DFT results

| Crystal | System | Method | Remark | E_B(O 1s) (adsorbate-free surface E_vac = 0, calibrated to one experimental line) [eV] | O 1s CLS relative to the substrate component [eV] |
|---|---|---|---|---|---|
| hydroxylated (001) surface of monoclinic HfO2 with 7.6 bridging OH groups per nm² | surface O atom (bonded to H and 2 Hf; 0.2 Å below the adsorbate-free surface's top heavy atom) beside reacted NF3 (split into NO (with O from the slab, on O) and 3 × F (on Hf)), adsorbed at a surface density of 0.95 × 10¹⁴ per cm² | HSE06 ΔSCF on r2SCAN+rVV10 geometries | its lab check passed, but had no case like this; other products may be lower | 537.53 | 2.22 |